First-principles data

[r2SCAN ΔSCF on r2SCAN+rVV10 geometries] α-cristobalite SiO2(101) slab with single (Q3) silanols at a coverage of 4.9 nm⁻², Hf atom (in Cl3GaHHfO2; bonded to O and 3 Cl, and to O of the surface) of the adsorbed product of the step Ga-O-H* + HfCl4 → Ga-O-HfCl3* + HCl (earlier: GaMe3 binds at O-H and loses Me as CH4, then H2O replaces the grafted group's Me with OH, releasing CH4 (twice)), adsorbed at an areal density of 0.61/nm² (remark: its lab check passed, but had no case like this; its calibration, in a metal, may not carry over; the product may have lower forms; less sure for a transition metal in a compound): EB(Hf 4f7/2) (adsorbate-free surface E_vac = 0, calibrated to one experimental line) = 22.63 eV